DFT results

ordered Hf2.5Zr0.5C2 in C2/m, monoclinic
functional: DFT (r2SCAN)
net moment: 0.00 μB/atom

NbV2O6 in P1, triclinic
functional: DFT (r2SCAN)
largest atomic moment: 1.13 μB
magnetisation: 0.00 T
size of the spin polarisation at Fermi level: 0.00 %
lead of parallel spins over the best other order: -5 meV per magnetic atom